Computed values

* galena (PbS) (space group Fm-3m), I substituting for S, 1 in 16: TPSS (remark: doubtful: it includes the strain energy of another functional's geometry) substitutional energy 1.07 eV